Computed values

compound & space group & system & theory & remark & result & measured \\
\hline
lithium metaniobate & P$\bar{1}$ & - & r2SCAN & - & mean electronic relative permittivity 3.913; long-wavelength refractive index (mean over directions) 1.978 & LiNbO3 (R3c): electronic permittivity = 4.5 (single crystal, at 1060 nm, square of refractive index at 1.06 um), refractive index = 2.25 (approximate) \\
Ba2CaSnSe3S & Pm & - & r2SCAN & - & mean electronic relative permittivity 6.389; long-wavelength refractive index (mean over directions) 2.528 & - \\
Rb$_2$Na$_2$MgZn$_3$P$_4$ & Fmm2 & - & r2SCAN+D4 & doubtful & mean electronic relative permittivity 6.970; long-wavelength refractive index (mean over directions) 2.640 & - \\
Na$_2$RaSnSe$_4$ & I$\bar{4}$2m & - & r2SCAN & - & mean electronic relative permittivity 4.726; long-wavelength refractive index (mean over directions) 2.174; birefringence (extraordinary less ordinary index) 0.021 & - \\
Rb$_2$MgZn$_2$Se$_4$ & C2/m & - & r2SCAN & - & mean electronic relative permittivity 4.714; long-wavelength refractive index (mean over directions) 2.171 & - \\
Mg5SSe4 & I4/mmm & -0.75% biaxial strain in the (001) plane & LDA & - & mean electronic relative permittivity 6.497; long-wavelength refractive index (mean over directions) 2.549; birefringence (extraordinary less ordinary index) 0.003 & - \\
PbZn$_3$Te$_2$Se$_2$ & Cmm2 & - & PBEsol & doubtful & mean electronic relative permittivity 10.65; long-wavelength refractive index (mean over directions) 3.263 & - \\
CsLi$_2$VO$_4$ & I$\bar{4}$2m & - & BLYP & - & mean electronic relative permittivity 3.252; long-wavelength refractive index (mean over directions) 1.803; birefringence (extraordinary less ordinary index) 0.034 & - \\
Rb2MgCl4 & I4/mmm & - & r2SCAN & - & mean electronic relative permittivity 2.481; long-wavelength refractive index (mean over directions) 1.575; birefringence (extraordinary less ordinary index) -0.011 & - \\
In$_3$GaTeSe$_3$ & Pm & - & r2SCAN+D3(BJ) & - & mean electronic relative permittivity 10.70; long-wavelength refractive index (mean over directions) 3.271 & - \\
BaScGeF & P4/nmm & - & r2SCAN+D3(BJ) & doubtful & mean electronic relative permittivity 8.042; long-wavelength refractive index (mean over directions) 2.836 & - \\
SrPbV$_2$O$_8$ & P$\bar{3}$ & at the lattice parameters of SrGeV$_2$O$_8$ & LDA+U & - & mean electronic relative permittivity 4.514; long-wavelength refractive index (mean over directions) 2.125; birefringence (extraordinary less ordinary index) -0.008 & - \\